Computed values

## thermal ALD of CoSi2 on Si-terminated CoSi2(111) from CoCp(CO)2, then SiHCl3, then H2, doses: 10 Pa for 2 s then 100 Pa for 10 s then 100 Pa for 10 s, with 5 s purges
a mean-field microkinetic model on rev-vdW-DF2 (worse than guessing on published processes) results
remark: this model missed its lab check; growth from the precursor alone may be false; the model has no sink for the precursor's carbon, so any that stays limits growth; saturation is unsure, as dense layers rebuild the surface; self-limited growth, off the film's composition
net Co growth per cycle (400 °C): 3.4 atoms/nm²
net Si growth per cycle (400 °C): 3.4 atoms/nm²